Simulation summary

At the HSE06+D3 level, rutile titania (space group #136) shows a calculated bandgap energy of 3.47 eV. Experimentally, it has a band gap of 3.0 eV (rutile, direct).

According to HSE06, Zn3SiSb2Te2 (space group #115) has a calculated bandgap energy of 0.78 eV.

According to HSE06, scheelite strontium tungstate has a calculated bandgap energy of 6.18 eV.

According to r2SCAN+rVV10, CaEuP2 (space group #189) has a calculated bandgap energy of 0.00 eV.

According to HSE06, K2ZnSiO4 (space group #7) has a calculated bandgap energy of 5.39 eV.

At the HSE06 level, Na3Al5P6 (space group #157) shows a calculated bandgap energy of 2.17 eV.

According to HSE06, NaLiAl2Te4 (space group #82) has a calculated bandgap energy of 3.29 eV.

At the r2SCAN+U level, Na4NiOF4 (space group #129) shows a calculated bandgap energy of 3.09 eV.

According to r2SCAN, CaPdSn (space group #62) has a calculated bandgap energy of 0.00 eV.

At the r2SCAN+rVV10 level, Mn(NH3)2S (space group Imm2) shows a calculated bandgap energy of 2.85 eV.

According to HSE06, SrFe2P2 (space group #139) has a calculated bandgap energy of 0.00 eV. As measured, it has a band gap of 0 eV (a metal, no gap).

According to r2SCAN+rVV10, ditellurium chloride (Te2Cl) (space group #8) has a calculated bandgap energy of 0.09 eV.